Simulation summary

Strontium on the tungsten site in tetragonal tungsten hemiboride (W2B) (I4/mcm, #140) (1/16 substitution) was studied in DFT (r2SCAN), where its substitution energy equals 5.86 eV.
Selenium on the chlorine site (site 1 of 3) in orthorhombic ordered RuCl2.5Br0.5 (Amm2, #38) (1/20 substitution) was studied in PET-OMAD-S (machine-learned potential) (remark: doubtful: it includes the strain energy of another functional's geometry), where its substitution energy equals 0.73 eV.